crystal	symmetry	case	method	remark	result
MgAu4Zn2Al	R-3m	Ge substituting for Al, 1 in 4	MACE-MPA-0 (machine-learned potential)	-	substitution energy E_sub 1.1 eV
TiRu2NiAl2	P4mm, No. 99	Sn_Al center (next to 5 Al, 4 Ni, 4 Ru and 1 Ti), substitution level 1/8	DFT-HSE06	-	substitution energy E_sub 1.1 eV
PbAl2ZrO6	R3, No. 146	neutral Zr_Pb center, 70-atom supercell	DD-r2SCANH	-	theoretical largest energy gap near the Fermi level 3.708 eV; M_tot per cell 2 Bohr magnetons; maximum site-projected spin moment 0.836 Bohr magnetons
In2GaTe2Se	I4mm	(100) surface, 4.2 Å film	DFT-PBEsol	-	surface formation energy 0.3 J/m²
Ca5Mg	P-62m	neutral Mg vacancy, 36-atom cell	DFT-r2SCAN	-	mean outward displacement of first-shell atoms from the defect site 0.045 Å; maximum host-atom displacement 0.047 Å
half-Heusler ZrPdGe	F-43m, No. 216	-	DFT (LDA)	-	CBM effective mass 0.70 m_0
In3Te4	R-3m, No. 166	W_In center (site 1 of 2), substitution level 1/12	rVV10	-	near-Fermi-level density of states (DOS, window half-width ≈ 0.4 eV) 0.494 states/eV per atom
Mn3IrSi	P213, No. 198	-	DFT-PBEsol	-	formation energy from the elements -0.2 eV/atom
1T-vanadium diselenide	-	-	LAK	-	near-Fermi-level density of states (DOS, window half-width ≈ 0.4 eV) 0.511 states/eV per atom; spin polarization near the Fermi level 79.85 %; maximum site-projected spin moment 1.331 Bohr magnetons
SrTa4O11	P6322	Pb substituting for Ta (site 2 of 2), 1 in 8	DFT-HSE06	doubtful: it includes the strain energy of another functional's geometry	substitution energy E_sub 10.4 eV
(11-20)-oriented ordered Ta0.5Nb0.5C surface	R3m, No. 160	9.3 Å slab	r2SCAN+SOC	-	near-Fermi-level density of states (DOS, window half-width ≈ 0.2 eV) 0.301 states/eV per atom
NiTa2F12	P-1, No. 2	-	rVV10	-	total magnetic moment per atom 0.1 μB per atom
IrInO4	P21/c	Cl substituting for O (next to 2 In and 1 Ir), 1 in 16	DFT-r2SCAN	-	near-Fermi-level density of states (DOS, window half-width ≈ 0.4 eV) 0.448 states/eV per atom
(110)-oriented Zr4ZnIn surface	C2/m, No. 12	7.2 Å slab	DFT-HSE06	doubtful: it includes the strain energy of another functional's geometry	surface formation energy 1.6 J/m²
In7As2Sb5	P1, No. 1	Cd_In center (site 1 of 7), substitution level 1/14	r2SCAN+rVV10	-	theoretical electronic gap between occupied and empty levels 0.000 eV
(100)-oriented Co3Ni surface	Pmmn, No. 59	4.0 Å slab	MEAM (force field)	-	surface formation energy 1.7 J/m²